Computed values

Ta2Ni5 (space group Ibam), (010) surface, 10.9 Å film | MS0 | WF 4.61 eV
YCoC (space group P42/mmc), O substituting for C, 1 in 8 | DFT (r2SCAN) | substitutional energy -4.04 eV
Ti6CBi2 (space group I4/mmm, no. 139) | hybrid DFT (HSE06) (remark: doubtful: the average over energy may be far from the value at the Fermi level itself, and can even change the other way) | density of states within about 0.2 eV of the Fermi energy 0.764 states/eV per atom
Be17Hf2 (space group R-3m), Zr substituting for Hf, 1 in 4 | HLE17 | density of states within about 0.4 eV of the Fermi energy 0.164 states/eV per atom
Cu2BiSbS2F4 (space group Amm2, no. 38) | WC (remark: doubtful: it includes the strain energy of another functional's geometry) | E_form -1.24 eV/atom
Zn2Cl3Br (space group Pmm2, no. 25), Cl-site S (S_Cl) (site 3 of 3), on 1 of 12 sublattice sites | r²SCAN+D3(BJ) | net spin magnetization integrated over the cell 1 Bohr magnetons | highest spin moment of any atom 0.604 Bohr magnetons
CoAu2Ga2 (space group P3m1, no. 156) | HISS | calculated energy band gap 0.00 eV
PbTiO3 (space group P2_1/m, no. 11), neutral vacancy on the Pb sublattice (V_Pb), 30-atom simulation cell | hybrid DFT (HSE06) | calculated largest Eg near the Fermi energy 2.226 eV | calculated E_LUMO − E_HOMO 2.226 eV